Simulation summary

| crystal | space group | system | method | share of the lattice thermal conductivity that is tunnelling between modes at 300 K by the Boltzmann equation in a learned potential [%] | share of the heat-carrying phonons' scattering that is by four-phonon collisions at 300 K by the Boltzmann equation in a learned potential [%] | free path beyond which half of the heat is carried at 300 K by the Boltzmann equation in a learned potential [nm] |
|---|---|---|---|---|---|---|
| Be2BO3F | R32 | temperature: 300 | Boltzmann equation in PET-MAD, on a structure that the potential relaxed and DFT didn't | 1 | 11 | 11.2 |